Simulation summary

Formula, Symmetry, System, measured, Theory, Remark, Defect formation enthalpy ΔHf [eV]
MnGa4, Im-3m, "neutral Mn interstitial, 30-atom cell, Mn-rich", -, TPSS, doubtful: it includes the strain energy of another functional's geometry, 0.77
YSc5N6, P-3m1, "Li_i× defect, 36-atom cell, from the pure elements", -, LAK, doubtful: it includes the strain energy of another functional's geometry, 2.69
Sc2ZnSiO6, P21/c, "neutral Si vacancy, 40-atom cell, from the pure elements", -, MACE-MPA-0 (machine-learned potential), -, 12.23
Mg5Hg3, P63/mcm, "neutral Hg-on-Mg antisite (5-fold site), 32-atom cell, Mg-rich", -, PET-OMat-S (machine-learned potential), -, 0.93
Ga2PSb, P-4m2, "Ga_P× defect, 32-atom cell, from the pure elements", -, DFT (PBE), -, 1.27
cubic SrTiO3, Pm-3m, "neutral Sr vacancy, 40-atom cell, from the pure elements", -, DFT (PBE), doubtful: it includes the strain energy of another functional's geometry, 8.30
gray antimony (Sb), -, "C_i× defect, 32-atom cell, from the pure elements", -, DFT (PBE), doubtful: it includes the strain energy of another functional's geometry, 4.04
SnGe2Si3N8, Pm, "neutral Ge vacancy (site 2 of 2), 28-atom cell, from the pure elements", -, DFT (PBEsol), doubtful: it includes the strain energy of another functional's geometry, 8.44
B1 PbSe, -, "Pb_i× defect, 32-atom cell, Pb-rich", -, optB86b-vdW, doubtful: it includes the strain energy of another functional's geometry, 2.55
Mo2SSe3, P3m1, "neutral S-on-Mo antisite (next to 3 S and 3 Se), under -1% of biaxial strain in the (0001) plane, 24-atom cell, from the pure elements", -, DFT-LDA, doubtful: it includes the strain energy of another functional's geometry, 5.61
WMoN2, Pmc21, "V_N× defect (next to 4 Mo and 2 W), 32-atom cell, from the pure elements", -, optB88-vdW, doubtful: it includes the strain energy of another functional's geometry, 2.29
MoSeTe, -, "V_Te× defect (site 2 of 2) in a sheet, 36-atom cell, from the pure elements", -, DFT (PBEsol), -, 1.92
Al4P3As, Pm, "V_Al× defect (site 8 of 8), 32-atom cell, from the pure elements", -, DFT (PBEsol), -, 4.84
LaYTa2O8, C2, "V_Ta× defect (site 1 of 2), 24-atom cell, from the pure elements", -, DFT (PBEsol), -, 17.14
TiSi5C6, P3m1, "V_Si× defect (site 2 of 5), 48-atom cell, from the pure elements", -, PET-OMat-S (machine-learned potential), -, 6.65
C, I41/amd, "V_C× defect, under -1% of biaxial strain in the (001) plane, 32-atom cell, from the pure elements", "C (graphite, P63/mmc): vacancy formation energy 7 eV (experimental estimate)", MACE-MPA-0 (machine-learned potential), -, 4.53
MgSiO3, R3c, "neutral Si vacancy, 40-atom cell, from the pure elements", -, DFT (PBE), doubtful: it includes the strain energy of another functional's geometry, 13.09
wurtzite ZnTe, -, "O_i× defect, 36-atom cell, Te-rich", -, MACE-MPA-0 (machine-learned potential), -, -0.43
ferroelectric LiTaO3, -, "Li_Ta× defect, 40-atom cell, from the pure elements", -, r2SCAN+D3(BJ), -, 13.52
luzonite-type Ga3InP4, P-43m, "neutral P-on-In antisite, 32-atom cell, from the pure elements", -, MACE-MPA-0 (machine-learned potential), -, 1.87
tetragonal HfO2, -, "V_O× defect, under -3% of biaxial strain in the (001) plane, 24-atom cell, O-rich", -, optB86b-vdW, doubtful: it includes the strain energy of another functional's geometry, 6.26
NbMo3As4, Pm, "As_Mo× defect (site 2 of 3), under -1% of biaxial strain in the (001) plane (on the ordered crystal's own axes), 32-atom cell, from the pure elements", -, r2SCAN+rVV10, doubtful: it includes the strain energy of another functional's geometry, 2.43
CrTiS4, Cmmm, "neutral Cr vacancy, 24-atom cell, from the pure elements", -, PET-OMat-S (machine-learned potential), -, 3.79
SnSi3Ge4, I-42m, "Ge_i× defect, 32-atom cell, from the pure elements", -, DFT (r2SCAN), -, 4.14